First-principles data

compound, symmetry, system, theory, BSE binding energy of the lowest singlet exciton [eV], energy offset ΔE of the lowest optically bright exciton from the lowest singlet state [meV], splitting between the lowest singlet and the first non-dark singlet [meV], total oscillator strength density of the lowest-lying bright exciton [per nm³], lowest bright exciton oscillator strength for optimally polarised light [per nm³], exciton singlet–triplet splitting [meV]
Ca3(BO3)As, P63/mmc, gap: HSE06, the Bethe-Salpeter equation (on r²SCAN's bands), 0.518, 100, 100, 1.48, 2.2, 151.9
Ba3Ga3NbSi2O14, P321, -, the Bethe-Salpeter equation (on r²SCAN's bands), 1.573, 0.000, 0.000, 0.27, 0.8, 286.6